## β-Ge3N4 [P63/m], Al substituting for Ge, 1 in 12
PET-OMat-S+D3(BJ) (machine-learned potential) results
energy of substitution: -1.46 eV

## iridium platinum nickel silicide IrPtNi₂Si₄ [No. 6], Ag substitutional on Ni (AgNi) (site 2 of 2), 1 in 8
MACE-MPA-0 (machine-learned potential) results
energy of substitution: 1.98 eV

## potassium nickel selenide KNi₂Se₂ [No. 139], Al substitutional on Ni (AlNi), 1 in 10
PBEsol results
energy of substitution: -0.85 eV

## Nb₆AsP₅ [No. 8], Zr substitutional on Nb (ZrNb) (site 4 of 6), 1 in 18
PBE results
energy of substitution: -0.32 eV

## Hf4C3N [Pm-3m], O substituting for C, 1 in 12
MACE-MPA-0 (machine-learned potential) results
energy of substitution: -3.64 eV

## indium gallium aluminum antimonide InGa₄AlSb₆ [No. 156], Zn substitutional on Ga (ZnGa) (site 4 of 4), 1 in 12
PBE results
energy of substitution: 0.36 eV

## ordered In₀.₇₅Ga₀.₂₅P₀.₇₅As₀.₂₅ [No. 8], Zn substitutional on In (ZnIn) (site 2 of 3), 1 in 12
r2SCAN+D3(BJ) results
energy of substitution: 0.77 eV

## Ga₂Al₄PAs₅ [No. 156], Te substitutional on As (TeAs) (site 5 of 5), 1 in 15
SevenNet-l3i5 (machine-learned potential) results
energy of substitution: 0.17 eV

## TaSiC₂ [No. 186], Al substitutional on Si (AlSi), 1 in 8
PET-MAD-S 1.6 (machine-learned potential) results
energy of substitution: -0.80 eV

## GeSb2Te4 [R-3m], In substituting for Ge, 1 in 4
rev-vdW-DF2 results
remark: doubtful: it includes the strain energy of another functional's geometry
energy of substitution: -0.79 eV

## GaAl4N5 [R3m], Ge substituting for Ga, 1 in 4
PBE results
remark: doubtful: it includes the strain energy of another functional's geometry
energy of substitution: 2.48 eV

## SnGe₄Si₇ [No. 1], As substitutional on Ge (AsGe) (site 1 of 4), 1 in 8
r2SCAN results
remark: doubtful
energy of substitution: 0.18 eV

## MoTaS₂Se₂ [No. 156], As substitutional on S (AsS) (next to 3 Ta), 1 in 8
PBE+D3(BJ) results
energy of substitution: 2.30 eV

## Cd3Zn3S4Se2 [P3m1], P substituting for S (site 1 of 4), 1 in 12
r2SCAN results
remark: doubtful: it includes the strain energy of another functional's geometry
energy of substitution: 2.59 eV

## ordered Sn₀.₅Ge₁.₅SiN₄ [No. 6], vanadium substitutional on Ge (site 1 of 3), 1 in 6
PET-OMat-S (machine-learned potential) results
energy of substitution: -0.92 eV

## NiAl2 [P-3m1], Sn substituting for Al, 1 in 18
PET-OMAD-S (machine-learned potential) results
energy of substitution: 0.88 eV

## B₂Al₃P₄As [No. 160], Si substitutional on P (SiP) (site 2 of 4), 1 in 16
MACE-MPA-0 (machine-learned potential) results
energy of substitution: 0.62 eV

## cadmium tin antimonide CdSnSb₂ [No. 160], P substitutional on Sb (PSb) (next to 1 Cd and 3 Sn), 1 in 14
PBEsol results
energy of substitution: 0.30 eV

## lead bismuth telluride Pb₂Bi₂Te₅ [No. 164], In substitutional on Pb (InPb), 1 in 8
rev-vdW-DF2 results
energy of substitution: 0.24 eV

## AlB₂P₃ [No. 156], Zn substitutional on Al (ZnAl), 1 in 4
PBE+D3 results
remark: doubtful: it includes the strain energy of another functional's geometry
energy of substitution: 0.39 eV

## moncheite (platinum ditelluride), Bi substitutional on Te (BiTe), 1 in 18
PBE+D3(BJ) results
energy of substitution: 0.06 eV

## Cs₂AgSbCl₆ (caesium silver antimony chloride) [No. 139], S substitutional on Cl (SCl), 1 in 18
PET-OMat-S+D3(BJ) (machine-learned potential) results
energy of substitution: 2.00 eV

## B2 iron rhodium [No. 221], Ir substitutional on Rh (IrRh), 1 in 16
PBEsol results
energy of substitution: 0.16 eV

## manganese cobalt aluminum silicide MnCoAlSi [No. 216], Bi substitutional on Si (BiSi), 1 in 8
WC results
remark: doubtful: it includes the strain energy of another functional's geometry
energy of substitution: 4.65 eV